First-principles data

Q: What does HSE03 give for AgSn2Te3 in Immm?
A: The bulk modulus is 49 GPa.

Task: estimate the PET-OMAD-S (machine-learned potential) result for Heusler ScCu$_{2}$In.
Answer: bulk modulus 101 GPa